Calculated properties

SnSiO4 (space group I-4), at 2.5 GPa; PBEsol+D3(BJ); average volume per atom 14.9 Å³/atom